Simulation summary

Crystal & Case & Functional & Wiberg bond order from manganese to the ligand's phosphoryl O & Wiberg bond index (WBI) between Mn and the hydroxo ligand & Lowest Mn–H2O bond order (Wiberg) & Highest WBI among the Mn–H2O bonds \\
\hline
[Mn(H$_{2}$PO$_{4}$)(OH)(H$_{2}$O)$_{4}$]⁺(aq) & octahedral, quintet, ligand bound by 1 phosphoryl O, protonated at phosphoryl O ×2; ligand, in any protonation state: phosphate & ωB97M-V/SMD//B3LYP-D4 with no outer waters & 0.38 & 0.73 & 0.15 & 0.27 \\